rev-vdW-DF2 run on formation of surface-bound Al(Me-amd) and N(CH3)2 species from adsorbed Al(N(CH3)2)(Me-amd) on the Al/Ni-terminated NiAl(110) facet, Me-amd: N,N'-dimethylacetamidinate (remark: this method missed its lab check) finished: activation barrier from the adsorbed reactant = 1.06 eV
rev-vdW-DF2 run on reaction Rh(Me-amd)* → Rh(CH3NC(CH2)NCH3)* + H* on Si-terminated MnP-type RhSi(011) (axes b < a < c), Me-amd: N,N'-dimethylacetamidinate (remark: this method missed its lab check) finished: activation barrier from the adsorbed reactant = 1.33 eV
r²SCAN+rVV10//rev-vdW-DF2 run on CF2C(O)CHC(CF3)O* dissociation to CF2C(O)CHC(CF2)O* + F* at the (111) surface of copper (remark: the same calculation in rev-vdW-DF2 missed its lab check) finished: activation barrier from the adsorbed reactant = 0.84 eV
optB88-vdW//rev-vdW-DF2 run on MoOF* dissociation to MoF* + O* at the (110) surface of molybdenum (remark: the same calculation in rev-vdW-DF2 missed its lab check) finished: activation barrier from the adsorbed reactant = 0.65 eV
RPBE//rev-vdW-DF2 run on the reaction Al(CH3)(Cp)* → Al(Cp)* + CH3* on Al/Sc-terminated Al3Sc(111) finished: activation barrier from the adsorbed reactant = 0.61 eV
optB88-vdW//rev-vdW-DF2 run on the reaction Ni(tmeda)Cl2* → Ni(tmeda)Cl* + Cl* on Ni-terminated δ-Ni2Si(100) (axes b < a < c), tmeda: tetramethylethylenediamine (remark: the same calculation in rev-vdW-DF2 missed its lab check) finished: activation barrier from the adsorbed reactant = 0.28 eV, energy of the transition state relative to the gas-phase reactant = -2.41 eV
RPBE//rev-vdW-DF2 run on decomposition of adsorbed C2H5 to adsorbed CH3 and adsorbed CH2 on Al/Ir-terminated IrAl(110) finished: activation barrier from the adsorbed reactant = 1.70 eV
optB88-vdW//rev-vdW-DF2 run on reaction Co(CO)* → Co* + CO* on Co/Si-terminated CoSi(100) precovered with 13.7 Si per nm², simulation cell of 1.17 nm² in the surface plane (remark: the same calculation in rev-vdW-DF2 missed its lab check on clean surfaces' barriers; the barrier may be too high, as the path starts above the reactants' lowest state; the saddle has no imaginary mode on a rigid slab) finished: activation barrier from the adsorbed reactant = 1.60 eV
rev-vdW-DF2 run on surface decomposition of SiHF2* to SiF2* + H* on the Si termination of TaSi2(10-12) (remark: this method missed its lab check) finished: activation barrier from the adsorbed reactant = 0.34 eV
optB88-vdW//rev-vdW-DF2 run on the reaction Si3H8* → SiH3SiH2SiH2* + H* on Si-terminated CoSi2(111) (remark: the same calculation in rev-vdW-DF2 missed its lab check; an adsorbed state has a lower form, perhaps behind a barrier; the saddle is mainly another motion than the bond's breaking) finished: activation barrier from the adsorbed reactant = 0.37 eV
r²SCAN+rVV10//rev-vdW-DF2 run on reaction H2* → 2 H* on Si-terminated tetragonal MoSi2(112) precovered with 3.2 CH per nm², simulation cell of 1.24 nm² in the surface plane (remark: the same calculation in rev-vdW-DF2 missed its lab check on clean surfaces' barriers; the surface itself rearranges) finished: activation barrier from the adsorbed reactant = 0.56 eV, reverse activation barrier from the separately adsorbed products = 2.05 eV, energy of the transition state relative to the gas-phase reactant = 0.48 eV
RPBE//rev-vdW-DF2 run on CH3CH2CH2C* dissociation to CH2CH2CH2C* + H* at the (211) surface of iridium finished: activation barrier from the adsorbed reactant = 0.47 eV